Simulation summary

| crystal | space group | method | ε1 at 633 nm | ε2 at 633 nm |
|---|---|---|---|---|
| CaAu4In2Al | No. 166 | DFT (r2SCAN) | -14 | 27 |
| η-phase (Nb3Ni2Si) | - | DFT (r2SCAN) | 0.35 | 23 |
| CeNiP | No. 194 | DFT (r2SCAN) | 4.5 | 16 |
| SrPt3ZnB | P6/mmm | DFT (r2SCAN) | -7.8 | 18 |
| Sr2AgAl3 | No. 8 | DFT (r2SCAN) | 0.38 | 23 |
| La2Ni4Ge3As | No. 99 | DFT (r2SCAN) | 1.2 | 15 |
| Sr2PtCuIn4 | No. 38 | DFT (r2SCAN) | -2.6 | 17 |
| Ba3Sn4Bi4 | No. 71 | r2SCAN+rVV10 | 6.0 | 23 |
| ScZrRuZn | No. 99 | DFT (r2SCAN) | 3.1 | 26 |
| Ba4Bi3O10 | No. 139 | DFT (r2SCAN) | 1.8 | 0.12 |
| WRh5Pt6 | No. 71 | DFT (r2SCAN) | -22 | 36 |
| LaScPt2Ga2 | P-3m1 | DFT (r2SCAN) | -2.7 | 11 |
| Ir2Ga | C2/m | DFT (r2SCAN) | -1.2 | 30 |
| Mg3RhBi | No. 6 | DFT (r2SCAN) | -3.4 | 20 |
| ScIr6Al5 | No. 71 | DFT (r2SCAN) | 4.6 | 16 |
| Ho5Si3B | P63/mcm | DFT (r2SCAN) | 3.2 | 15 |
| Ca2Ni12Si7 | P-6 | DFT (r2SCAN) | -3.2 | 15 |
| NbRh6Ga5 | No. 71 | DFT (r2SCAN) | 11 | 21 |
| rock-salt lutetium monoselenide | - | DFT (r2SCAN) | -6.3 | 3.1 |
| Sr2Au6Al3 | No. 167 | DFT (r2SCAN) | -8.0 | 16 |
| TiVMoRh | No. 99 | DFT (r2SCAN) | -11 | 36 |
| Rh2AuSn4 | No. 166 | DFT (r2SCAN) | -0.70 | 16 |
| MgTiRh2 | P4/mmm | DFT (r2SCAN) | 1.2 | 18 |
| Mg2Ru5GaP2 | No. 127 | DFT (r2SCAN) | 6.4 | 14 |
| Sr2MgRh4P3 | P-4m2 | DFT (r2SCAN) | 0.71 | 15 |
| Zr6TiBi2 | No. 189 | DFT (r2SCAN) | -1.9 | 23 |
| ordered Ta0.75Nb0.25Mo2 | No. 71 | DFT (r2SCAN) | -0.08 | 25 |
| ZnGaAl2 | P4/mmm | DFT (r2SCAN) | -46 | 37 |
| NbFeNiRu | No. 47 | DFT (r2SCAN) | 5.9 | 45 |
| Hf2ReRh | Fm-3m | DFT (r2SCAN) | -1.8 | 25 |
| Ti3Mn2Cu | No. 123 | DFT (r2SCAN) | -0.67 | 14 |
| BaPd2SnSb | P4/nmm | DFT (r2SCAN) | -5.8 | 11 |